crystal  case  theory  remark  lower limit of log10 of the uptake rate on TiN(100) over that on SiO2 at 250 °C  log10(r_TiN(100)/r_SiO2) upper bound (250 °C)
bare TiN(100) versus amorphous SiO2 with 4.1 OH per nm²  initial uptake of W(CO)6 after the inhibitor (dimethylamino)trimethylsilane (100 Pa; a layer with a one-molecule gap in each cell wherever it stays), precursor at 10 Pa  transition-state theory on r2SCAN+rVV10 (no better than guessing on published processes)  this method missed its lab check on sticking probabilities; first steps on ideal surfaces, not a film's selectivity; one patch of a glass that a learned potential made; the limits are for a further step that takes 1 s or no time; the slab has a lower form; this approach missed its lab check on selectivity; uptake on SiO2 is rough  13.4  15.6